DFT results

Within r2SCAN and r2SCAN+rVV10, gamma-selenium dioxide (remark: signs depend on the cell's orientation) is found to have an electro-optical coefficient r51 of 9.69 pm/V, an electro-optical coefficient r33 of 8.50 pm/V, an electro-optical coefficient r13 of 3.19 pm/V, an electro-optical coefficient r42 of 2.41 pm/V and an electro-optical coefficient r23 of -0.37 pm/V.

Within r²SCAN, CaSc2TiO6 [R3] (remark: signs depend on the cell's orientation) is found to have an electro-optical coefficient r11 of -3.43 pm/V, an electro-optical coefficient r33 of -2.57 pm/V, an electro-optical coefficient r51 of -2.45 pm/V, an electro-optical coefficient r13 of -1.77 pm/V, an electro-optical coefficient r22 of 0.48 pm/V and an electro-optical coefficient r41 of -0.32 pm/V.

Bi3InS6 [Cmc21] was studied in r2SCAN and r2SCAN+rVV10 (remark: signs depend on the cell's orientation), where its electro-optical coefficient r42 equals -13.2 pm/V, its electro-optical coefficient r51 equals -9.04 pm/V, its electro-optical coefficient r33 equals 8.70 pm/V, its electro-optical coefficient r13 equals -7.75 pm/V and its electro-optical coefficient r23 equals -4.90 pm/V.

strontium zinc oxide (SrZnO2) [Pna21] was studied in r²SCAN (remark: signs depend on the cell's orientation), where its electro-optical coefficient r33 equals -2.08 pm/V, its electro-optical coefficient r13 equals 1.34 pm/V, its electro-optical coefficient r51 equals 1.03 pm/V, its electro-optical coefficient r23 equals 0.85 pm/V and its electro-optical coefficient r42 equals 0.82 pm/V.

Within r2SCAN and r2SCAN+rVV10, Mg5Te4S [P3m1] (remark: signs depend on the cell's orientation) is found to have an electro-optical coefficient r33 of -0.94 pm/V, an electro-optical coefficient r13 of -0.56 pm/V, an electro-optical coefficient r51 of -0.34 pm/V and an electro-optical coefficient r22 of 0.07 pm/V.

Within r2SCAN and r2SCAN+rVV10, BaSeS2 [P-421m] (remark: signs depend on the cell's orientation) is found to have an electro-optical coefficient r63 of 0.94 pm/V and an electro-optical coefficient r41 of 0.63 pm/V.

Within r2SCAN and r2SCAN+rVV10, MgSnAsP [I212121] (remark: signs depend on the cell's orientation) is found to have an electro-optical coefficient r63 of -3.31 pm/V, an electro-optical coefficient r41 of -3.21 pm/V and an electro-optical coefficient r52 of -3.01 pm/V.

LaSnF7 [P21] was studied in r²SCAN (remark: signs depend on the cell's orientation), where its electro-optical coefficient r32 equals -0.54 pm/V, its electro-optical coefficient r12 equals -0.50 pm/V, its electro-optical coefficient r43 equals -0.32 pm/V, its electro-optical coefficient r52 equals -0.29 pm/V, its electro-optical coefficient r61 equals -0.20 pm/V and its electro-optical coefficient r22 equals 0.14 pm/V.